Calculated properties

Crystal	Space group	Functional	E_form [eV atom⁻¹]
La₃Ir₄	#148	r²SCAN	-0.55
K2NiF4-type CaNdAlO₄	#107	r²SCAN	-3.46
Heusler Co₂ZrAl	-	r²SCAN	-0.52
SrVN2	P4/nmm	r²SCAN+rVV10	-1.32
Cs₂ZrTe₃O₁₂	#212	r²SCAN	-1.77
AlTi₂VO₆	#146	r²SCAN	-3.06
KSr9Cu9P9	R3m	r²SCAN+rVV10	-0.90
Na₂Zr₇N₁₀	#12	r²SCAN	-1.63